{"compound": "AlLi₅N₂Te", "space_group": "P4/mmm, No. 123", "method": "LDA", "ΔE_f [eV per atom]": -0.74}
{"compound": "Zr₂BaSrO₆", "space_group": "I-42m, No. 121", "method": "MACE-MPA-0 (machine-learned potential)", "volume per atom [Å^3/atom]": 14.9}
{"compound": "Pb3Zn3S5Se", "space_group": "P3m1", "method": "PBEsol", "effective mass of electrons [mₑ]": 1.10}
{"compound": "Ag₃Ni₃Mo₂", "space_group": "Pm, No. 6", "system": "sheared by +4.5% between the [010] and [100] axes", "method": "PBEsol", "DOS within ~0.2 eV of E_F [states/eV per atom]": 0.845, "energy relative to the unstrained structure [meV atom⁻¹]": 4.864, "shear stress τ [GPa]": 2.482}